- monoclinic HfO2 (P21/c), interstitial Co, in the lowest form on its migration path: HSE06 (remark: a rival form or path lies close; the supercell may bias an open shell's anisotropy; not checked against measurements) lowest of the three principal elastic dipole components, charge +2, Fermi level pinned to the VBM (positive = lattice dilation) 1.0 eV, elastic dipole tensor, middle principal component, q = +2, EF at VBM, positive if the defect expands the lattice 7.9 eV, largest principal value of the elastic dipole tensor in charge state +2 with the Fermi level at the VBM (positive for lattice expansion) 13.1 eV
- 4H-SiC, B-vacancy pair (B(Si)–Va(Si)), in the energetically most favorable arrangement on its migration route: r2SCAN (remark: a rival form or path lies close; the supercell may bias an open shell's anisotropy; not checked against measurements) algebraically smallest eigenvalue of Pij, the elastic dipole tensor, in the 0 charge state (positive if the crystal expands) -35.7 eV, median of the three elastic dipole tensor eigenvalues for the defect with charge 0 (positive when the crystal tends to expand) -14.9 eV, P1 in the 0 charge state (elastic dipole principal values ordered P1 ≥ P2 ≥ P3, positive for dilatation of the crystal) -6.5 eV
- Si, As-C pair (As(Si)–C(Si)), ground-state structure at each charge state q: r2SCAN (remark: the pair may not be bound) algebraically smallest eigenvalue of Pij, the elastic dipole tensor, in the 0 charge state (positive if the crystal expands) -14.7 eV, median of the three elastic dipole tensor eigenvalues for the defect with charge 0 (positive when the crystal tends to expand) -14.7 eV, P1 in the 0 charge state (elastic dipole principal values ordered P1 ≥ P2 ≥ P3, positive for dilatation of the crystal) 0.9 eV